DFT results

An O atom (bonded to 3 In and 1 Zn; 2.69 Å from the defect) at an O vacancy holding one H (charge -1; as H on metal; the missing O was bonded to 3 In; nearest metals In at 2.0 Å, In at 2.2 Å, In at 2.3 Å, Ga at 3.2 Å and Zn at 3.6 Å) in underdense amorphous InGaZnO4 of density 4.75 g/cm³ was studied in DFT (r2SCAN) (remark: not checked against measurements; a learned potential made the glass; it may ionize in a larger cell; metals trap two of the electrons, and in HSE06 such forms are almost never as stable as charge +1; without the cell's charged background, about 0.2 eV higher per unit of positive charge; with the core hole its sign may differ), where its O 1s binding energy shift without final-state effects, relative to the O average in the defect-free film equals 0.53 eV and its O 1s BE shift (initial state only, same atom, defective minus pristine) equals -0.04 eV.